{"formula": "Sn4InSb3Se10", "sg": "Pm, no. 6", "xc": "revPBE", "remark": "doubtful: it includes the strain energy of another functional's geometry", "E_mix (ref. Sn2Sb2Se5 and Sn2In2Se5, both Cm) [meV/atom]": 2.541}